First-principles data

r2SCAN+rVV10 predicts that the reaction Cl* + H* → HCl(g) (recombinative desorption) at two bonded surface atoms (C-Cl and C-H) on otherwise H-covered diamond(110) (1.07 nm² cell) (remark: the saddle may be that of another motion) has a Cl-H distance at the transition state (a bond that the reaction forms) of 1.28 Å, a C-H distance at the transition state (a bond that the reaction breaks) of 4.17 Å, a C-Cl distance at the transition state (a bond that the reaction breaks) of 4.09 Å and a lower bound on the transition state's imaginary frequency of 133 cm-1.
r2SCAN+rVV10 predicts that the reaction SiCl3* + H* → SiCl2* + HCl(g) (elimination from an adsorbed fragment; the group's Cl leaves with the other site's H, and its Si atom bonds to that site) at the two atoms of one dimer (Ge-SiCl3 and Ge-H) on otherwise hydrogen-terminated Ge(001) 2x1 surface (cell cross-section 2.56 nm² parallel to the surface) has a Cl-H distance at the transition state (a bond that the reaction forms) of 1.35 Å, a Si-Ge distance at the transition state (a bond that the reaction forms) of 3.27 Å, a Si-Cl distance at the transition state (a bond that the reaction breaks) of 3.35 Å, a Ge-H distance at the transition state (a bond that the reaction breaks) of 2.17 Å and a lower bound on the transition state's imaginary frequency of 69 cm-1.